Simulation summary

| Crystal | Space group | Case | Functional | Remark | Result |
|---|---|---|---|---|---|
| substitutional Sb on the N site (Sb_N) in freestanding monolayer h-BN | - | - | r2SCAN+rVV10 with spin–orbit coupling | the conduction band edge is a weakly bound state; such values missed their lab check | (+1/0) charge transition level below the CBM 5.58 eV; (0/-1) charge transition level below the CBM 0.33 eV |
| anatase (titanium dioxide) | - | Pd at an interstitial site (Pdᵢ) | HSE06 hybrid DFT | - | closest palladium–oxygen distance, charge state +4 1.94 angstrom; closest palladium–oxygen distance, charge state +2 1.99 angstrom; closest palladium–oxygen distance, charge state +1 2.12 angstrom; closest palladium–oxygen distance, charge state 0 2.09 angstrom |
| Ga vacancy near the interface of Al2O3 on GaN(0001) | - | depth 0.8 Å in GaN, interface 1 = Ga-polar (0001) GaN meeting Al₂O₃, 3 N + 1 O nearest neighbours | HSE06 hybrid DFT | one site in one model; a broken-symmetry spin state | net magnetic moment (spin only) in charge state 0 1 μ_B; nearest N–N spacing across the vacancy for q = 0 3.59 angstrom; largest Hirshfeld atomic magnetic moment, on N, in charge state 0 0.78 μ_B |
| the gas-phase reaction SbH2(iBu) → SbH + isobutane | - | - | transition-state theory on ωB97M-V//PBE0-D3(BJ) | not checked against measurements; the products need a change of spin | log10(k∞/s⁻¹) at 200 °C -6.7; log10(k∞/s⁻¹) at 300 °C -3.2; log10(k∞/s⁻¹) at 400 °C -0.8 |
| a-GaZnO (Ga:Zn = 2:1) | - | O atom (bonded to 1 Ga and 3 Zn at 1.96 to 2.02 Å), pristine, quenched model 2 | HSE06 on r2SCAN geometries | such values missed their lab check; a learned potential made the glass | ¹⁷O quadrupolar coupling constant C_Q 3.41 MHz |
| a-InZnO (In:Zn = 1:1) | - | O atom (bonded to 3 In at 2.05 to 2.20 Å), pristine, quenched model 2 | HSE06 on r2SCAN geometries | such values missed their lab check; a learned potential made the glass | ¹⁷O quadrupolar coupling constant C_Q 4.16 MHz |
| elementary step SiH₃OC(CF₃)(CHC(CF₃)(O))* → SiH₂OC(CF₃)(CHC(CF₃)(O))* + H* over the Cu(111) slab | - | - | harmonic transition-state theory on rev-vdW-DF2 | this method missed its lab check on barriers; it probably has a faster way to split | decadic logarithm of the forward rate coefficient in s⁻¹ at 200 °C 11.6; decadic logarithm of the forward rate coefficient in s⁻¹ at 300 °C 11.7; decadic logarithm of the forward rate coefficient in s⁻¹ at 400 °C 11.8; log₁₀(k_−1/s⁻¹), reverse step, per site with θ = 1 for each reacting adsorbate, T = 300 °C 8.0; common logarithm of the reaction probability per molecule striking the surface from the gas at 300 °C -0.4 |
| freestanding Hf₀.₅Zr₀.₅O₂ membrane with (001) faces and 6 cation layers, derived from the polar oIII polymorph (Pca2_1) | - | polar axis ∥ c, alternating Hf/Zr planes, 2 H₂O added per face per 26 Å², +/− faces from as-cut P | PBEsol on r2SCAN+rVV10 geometries | the same calculation in r2SCAN+rVV10 missed its lab check; the film left that phase as it relaxed, and what it became depends on the search; rough, as the bare film leaves this phase | ΔE_ads per H₂O vs. the bare slab (exothermic if negative) -1.561 eV |
| Si dangling bond back-bonded to two Si and one O near the interface of the HfO₂/SiO₂/Si(001) stack | - | bottom interface Si(001)/SiO₂, no. 4, 0.5 Å on the Si side | HSE06 hybrid DFT | one site in one model; this method failed its lab check | vertical trap level ET − EV(Si) for charge +1 → 0 0.76 eV; reorganization energy in the final charge state, q = +1 → 0 0.52 eV; mass-weighted displacement ΔQ between charge states +1 and 0 3.3 amu^½ Å |
| OH-terminated m-HfO₂(-111) (terminal OH: 2.3 nm⁻², bridging OH: 2.3 nm⁻²) | - | F atom (bonded to C, and to Hf of the surface) of intact adsorbed hexafluorobutadiene, at a coverage of 0.76/nm² | HSE06 ΔSCF on r2SCAN+rVV10 geometries | its lab check passed, but had no case like this; a bond of the surface opens | F 1s BE (vs. E_vac of the adsorbate-free surface, one-point calibration to experiment) 693.55 eV |
| aqueous oxidation of the Si-H bond of Si-H on the dimer of a nine-atom cage cut from Si(100) and capped with H (a cluster model of silicon) by HO2⁻ | - | 1 M etchant, +3 explicit H2O, multi-step oxidation | r2SCAN-D4/SMD//B3LYP-D4 | this method missed its lab check | ΔG‡(25 °C, largest rise from reactants or any earlier minimum) 36.2 kJ mol⁻¹; log10(k_Eyring/s⁻¹) per bond at 25 °C with 1 mol/L etchant 6.4 |
| gas-phase protonolysis TS for WF₆ + HN(CH₃)₂ → W(N(CH₃)₂)F₅ + HF | - | singlet PES | ωB97X-D3(BJ) | - | interatomic distance R(W-F) of the cleaving bond 2.58 angstrom; Mayer bond order (MBO) of the W–F bond being broken 0.23; interatomic distance R(H-N) of the cleaving bond 1.50 angstrom; Mayer bond order (MBO) of the H–N bond being broken 0.20; W-N distance (forming bond) 2.06 angstrom; BO_Mayer(W–N) of the forming bond 0.96 |
| W | Pm-3n | Co migration by the interstitial mechanism | optB86b-vdW on r2SCAN geometries | not checked against measurements; activation energies built on it missed their lab check | activation energy for migration in three dimensions 0.55 eV |
| the gas-phase abstraction Zn(C2H5)2 + OH → Zn(C2H4)(C2H5) + H2O | - | - | transition-state theory with Eckart tunneling on r2SCAN-D4//ωB97X-D3(BJ) | in ωB97M-V at 300 °C it's limited by collisions, so only an upper bound; overstated, as the saddle lies below the reactants | log₁₀ of the second-order rate constant (cm³ molecule⁻¹ s⁻¹) in the infinite-pressure limit at 100 °C -9.2; log₁₀ of the second-order rate constant (cm³ molecule⁻¹ s⁻¹) in the infinite-pressure limit at 200 °C -9.2; log₁₀ of the second-order rate constant (cm³ molecule⁻¹ s⁻¹) in the infinite-pressure limit at 300 °C -9.2; log₁₀ of the second-order rate constant (cm³ molecule⁻¹ s⁻¹) in the infinite-pressure limit at 400 °C -9.1 |
| zinc blende gallium arsenide | F-43m | substitutional Se on the As site (Se_As), +1 charge state, 1 × 10²⁰ defects per cm³, excluding phonon scattering by free carriers | HSE06 (partly with r2SCAN force constants) + T-matrix and Boltzmann transport | the same calculation in r2SCAN missed its lab check on dopants that give free carriers | avg. phonon-defect scattering rate (ΔM only, f = 0.5 THz) 3.5e-05 ns⁻¹; avg. phonon-defect scattering rate (ΔM only, f = 1 THz) 0.00066 ns⁻¹; avg. phonon-defect scattering rate (ΔM only, f = 1.5 THz) 0.0048 ns⁻¹; avg. phonon-defect scattering rate (ΔM only, f = 2 THz) 0.035 ns⁻¹; avg. phonon-defect scattering rate (ΔM only, f = 3 THz) 0.067 ns⁻¹; avg. phonon-defect scattering rate (ΔM only, f = 4 THz) 0.022 ns⁻¹ |
| isolated system of one neutral sodium atom and one neutral chlorine atom | - | lowest-energy spin-unrestricted solution found | scalar-relativistic r2SCAN | - | Nα − Nβ at R = 1.4 Å 0.00; Nα − Nβ at R = 1.5 Å 0.00; Nα − Nβ at R = 1.6 Å 0.00; Nα − Nβ at R = 1.8 Å 0.00; Nα − Nβ at R = 2 Å 0.00 |